Simulation summary

With PBEsol, we obtain for a neutral Mg-on-Y antisite in MgY2AlN in P4/mmm (40-atom cell) a density of states within about 0.4 eV of the Fermi energy of 0.291 states/eV per atom.